First-principles data

Formula	Symmetry	Case	Functional	Remark	Result
m-HfO2	-	complex of N substituting for O and Ta substituting for Hf, charge 0, on the O site with 4 Hf at 2.14 to 2.25 Å	r2SCAN	such values missed their lab check, which had only other elements; the frozen core may make Hf's shifts 10 to 20% too large	Hf 4f binding energy shift relative to defect-free bulk in the initial-state approximation (single atom 2.6 Å from the defect centre) -0.21 eV; Hf 4f binding energy shift relative to defect-free bulk in the initial-state approximation (single atom 2.7 Å from the defect centre) -0.19 eV; Hf 4f binding energy shift relative to defect-free bulk in the initial-state approximation (single atom 3.0 Å from the defect centre) -0.11 eV; Hf 4f binding energy shift relative to defect-free bulk in the initial-state approximation (single atom 4.6 Å from the defect centre) 0.12 eV
elementary step HCHO* → HCO* + H* on C2H5-covered Ru(0001) with 5.9 preadsorbed C2H5 per nm²	-	1.02 nm² cell	optB88-vdW//rev-vdW-DF2	the same calculation in rev-vdW-DF2 missed its lab check on clean surfaces' barriers	ETS − EIS, with the adsorbed reactant as initial state 0.22 eV; change in transition-state energy from the clean surface, with both energies relative to the gas 0.53 eV
amorphous InGaZnO4	-	O atom (bonded to 1 In and 2 Zn; 2.97 Å from the defect) at an O vacancy with one H 2.2 Å away (charge -1; as H on metal; the missing O was bonded to 1 In, 1 Ga and 1 Zn; the metals nearest to the vacant site are In at 1.6 Å, Ga at 1.7 Å, Zn at 2.5 Å, Zn at 2.7 Å and Ga at 3.7 Å)	HSE06 on r²SCAN geometries	such values missed their lab check; a learned potential made the glass; metals trap two of the electrons, and in HSE06 such forms are almost never as stable as charge +1; the sign means little, as η is near 1	¹⁷O C_Q 4.87 MHz
tetragonal ZnMgSe2	P-4m2, #115	Er substituting for Mg, an ordered alloy	r²SCAN+rVV10	-	nearest-neighbour distance dNN of Er (neighbour: Se), charge +1 2.69 Å; Er off-site displacement, q = +1 0.02 Å
GaN	-	complex of Mn substituting for Ga and S substituting for N, charge +1, spin 2, about Cs symmetry	HSE06	-	total gallium spin population 0.09 electrons; total manganese spin population 3.77 electrons; total nitrogen spin population 0.07 electrons; total sulfur spin population 0.07 electrons
Al3Sc	Pm-3m	free-standing 3.07 nm thick (111) film, 13 atomic layers, with 3.5 O atoms/nm² adsorbed in an ordered layer on the top face	RPBE on rescaled r²SCAN geometries	not checked against measurements	E_ads per O atom (vs. ½ O2, negative = exothermic, ZPE excluded) -4.21 eV
metal-insulator-metal stack (amorphous HfO2, TaN(001) electrodes, O excess of 4.8 atoms/nm²)	-	O atom (bonded to 1 Si at 1.64 Å and 2 Hf at 2.08 to 2.20 Å; bonded to the added Si; 4.3 Å into the amorphous HfO2 from the electrode's outer plane) at Si on Hf's site (3.0 Å into the amorphous HfO2 from the electrode's outer plane) in a stack	r²SCAN ΔSCF	atoms' shifts narrowly missed their lab check; one small model of the interface; the stack has a lower, rebuilt form; includes a wider rearrangement of the stack	O 1s binding energy shift with respect to the same atom without the defect 1.06 eV
hydroxylated α-Al2O3(0001), with 15.3 bridging OH per nm²	-	reaction O-SiH2(NEt2)* + H2O → O-SiH2(OH)* + HNEt2 (co-reactant's ligand exchange; following O-H* + SiH2(NEt2)2 → O-SiH2(NEt2)* + HNEt2; the grafted Si is bonded to one O of the surface), 1.37 nm² cell	r²SCAN+rVV10	-	ZPE correction to the activation energy relative to the adsorbed state -0.05 eV; ZPE contribution to the barrier height measured from the separated reactants 0.04 eV; ZPE correction to E_ads (before reaction) 0.09 eV; ZPE contribution to ΔE_rxn (separated products relative to separated reactants) 0.11 eV
GaP (space group F-43m) doped with 3.9×10²⁰ cm⁻³ Te occupying 1.56% of the P sublattice	-	periodic array of neutral dopants, at the undoped r2SCAN lattice, no spin-orbit coupling	r2SCAN	not checked against measurements	folding-corrected band slope dE/dk at the Fermi surface relative to the undoped band's 1; band-unfolding weight on the Fermi surface 94 %; fraction of the band's weight on tellurium at the Fermi surface 1.7 %; contribution of the replaced host atom to the band at the Fermi surface before doping 0.6 %
amorphous indium zinc oxide with an atomic In:Zn ratio of 1:1	-	In atom (bonded to 4 O; 3.84 Å from the defect) at an O vacancy with one H 2.0 Å away (charge -1; as H on metal; the missing O was bonded to 3 In and 1 Zn; the metals nearest to the vacant site are Zn at 1.5 Å, In at 2.0 Å, In at 2.3 Å, In at 2.8 Å and In at 3.0 Å)	HSE06 on r²SCAN geometries	such values missed their lab check, which had only other elements; a learned potential made the glass; it may ionize in a larger cell; metals trap two of the electrons, and in HSE06 such forms are almost never as stable as charge +1	¹¹⁵In nuclear quadrupole coupling constant (C_Q) 336 MHz
otherwise H-covered Si(001)-2×1, with its top layer of Ge	-	band of the symmetric Ge-Si stretch of Si bonded to two Ge (one mode per cell) at the reacting site after the step SiH2* → Si* + H2(g) (bridging the two atoms of one dimer (Ge and Ge)), 2.4 nm² cell	r²SCAN+rVV10	the product may have lower forms	harm. freq. 392 cm⁻¹
amorphous indium gallium oxide with an atomic In:Ga ratio of 1:2	-	Ga atom (bonded to 4 O; 3.97 Å from the defect) at an O vacancy (charge 0; the missing O was bonded to 2 In and 1 Ga; nearest metals Ga at 1.6 Å, In at 1.7 Å, In at 2.7 Å, In at 2.9 Å and Ga at 3.4 Å)	r2SCAN	such values missed their lab check; a learned potential made the glass	⁷¹Ga C_Q 13.2 MHz; η (EFG) 0.37
gas-phase dissociation ZrPh(OMe)3⁺ (rearranged) → ZrPh(OMe)2⁺ (rearranged) + OCH3	-	-	ωB97M-V//ωB97X-D3(BJ)	not checked against measurements	E_diss at 0 K 2.99 eV
vapor-phase oxidative addition (OA) step Ir(CH2CHCH2)(CO)2 + CH4 → IrH(CH2CHCH2)(CH3)(CO)2	-	-	r²SCAN-D4//ωB97X-D3(BJ)	the same calculation in ωB97M-V missed its lab check on transition metals' reaction enthalpies	heat of reaction ΔH at 298 K 44.9 kJ/mol
cubic Zn7MgSe8	F-43m, #216	Si substituting for Se, an ordered alloy, on the 16e site with 4 Zn neighbours at a mean 2.47 Å	DD-RSH-CAM	-	(-1/-2) charge transition level above the VBM 2.51 eV; (-1/-2) charge transition level below the CBM 0.69 eV
La_Hf at the 180° domain wall on (010) in polar orthorhombic HfO2 (space group Pca2_1)	-	with the tetragonal pattern kept and the polar layers in register, at -2% biaxial strain across the polar axis, charge -1, defect at (0, 0, 0) of the non-polar parent's cell, one defect per 52 Å² of wall, wall moving with oxygen staying in its cation tetrahedron	r²SCAN+rVV10	not checked against measurements; the wall slides freely from some places; uncorrected for its images' field, which can attract the wall	domain-wall step barrier through the defect, easier direction 0.032 eV; barrier to the wall stepping through the defect in the less favourable direction 0.748 eV; overall energy barrier for the domain wall to pass the defect, easier direction 0.557 eV; highest overall energy barrier for domain-wall motion past the defect in the harder direction 0.918 eV